Computed values

Compound  Space group  System  Theory  Remark  Substitution energy E_sub [eV]
C3MoNbTa2  R3m, rhombohedral  manganese incorporated on the tantalum sublattice (3-fold site), 1-in-8 replacement  GGA-PBEsol  -  0.79
AsBi2La6Te3  P-1, triclinic  germanium incorporated on the bismuth sublattice, 1-in-6 replacement  GGA-PBEsol  -  0.18
Ba2PtSi  Amm2, orthorhombic  cesium incorporated on the barium sublattice (next to 6 Ba, 3 Pt and 4 Si), 1-in-16 replacement  r²SCAN+SOC  doubtful: it includes the strain energy of another functional's geometry  1.12
Bi3Ca5  P6_3/mcm, hexagonal  germanium incorporated on the bismuth sublattice, 1-in-12 replacement  HSE06 hybrid DFT  -  0.77